Q: What does AFQMC give for monoclinic CuKC2 (space group C2/m, no. 12)?
A: The cohesive energy is 4.676 eV/atom.

Q: What does AFQMC give for PSeCl (space group P21/m)?
A: The cohesive energy is 2.680 eV/atom.

Q: What does AFQMC give for monoclinic LiIBr2 (space group C2/m, no. 12)?
A: The cohesive energy is 2.330 eV/atom.

Task: estimate the AFQMC result for monoclinic LiC2O2 (space group C2/m, no. 12).
Answer: cohesive energy 5.555 eV/atom